Simulation summary

Si vacancy near the Si4O5N2/Si(001) interface, 3.4 Å into the Si from interface 1, at a site bonded to 4 Si / HSE (remark: one site in one model; a nearby site is lower; a lower state of another sort isn't counted; not converged with the cell's size; a broken-symmetry spin state; this method missed its lab check) / spacing of the (q/q−1) and (q+1/q) charge transition levels, U_eff = ε(q/q−1) − ε(q+1/q), at q = -1 0.40 eV
interstitial hydrogen close to the interface of a-Al2O3 on 1L WSe2, 0.4 Å into the monolayer WSe2 from interface 2, bonded to 1 O at charge +1, bonded to 1 Al at charge -1 / HSE06+D3(BJ) (remark: one site in one model; includes a wider rearrangement of the stack; not converged with the cell's size; a charge may be bound only by the small cell; its depth differs with its charge; this method missed its lab check) / spacing of the (q/q−1) and (q+1/q) charge transition levels, U_eff = ε(q/q−1) − ε(q+1/q), at q = 0 -2.42 eV
nitrogen on the oxygen site near the Al2O3/GaN(0001) interface, 1.8 Å into the amorphous Al2O3 from interface 2, the N face, (000-1), of GaN against Al2O3, at a site bonded to 3 Al / r²SCAN (remark: one site in one model; the defect moves or rebonds away from this site; the same calculation in HSE06 missed its lab check) / spacing of the (q/q−1) and (q+1/q) charge transition levels, U_eff = ε(q/q−1) − ε(q+1/q), at q = 0 0.77 eV
interstitial O near the interface of monoclinic HfO2(001) on amorphous SiO2, 5.5 Å into the amorphous SiO2 from interface 1, bonded to 1 O at charge +2, bonded to 2 Si at charge -2 / r²SCAN (remark: one site in one model; includes a wider rearrangement of the stack; the defect moves or rebonds away from this site; its depth differs with its charge; the same calculation in HSE06 missed its lab check) / spacing of the (q/q−1) and (q+1/q) charge transition levels, U_eff = ε(q/q−1) − ε(q+1/q), at q = +1 -0.69 eV / spacing of the (q/q−1) and (q+1/q) charge transition levels, U_eff = ε(q/q−1) − ε(q+1/q), at q = 0 1.43 eV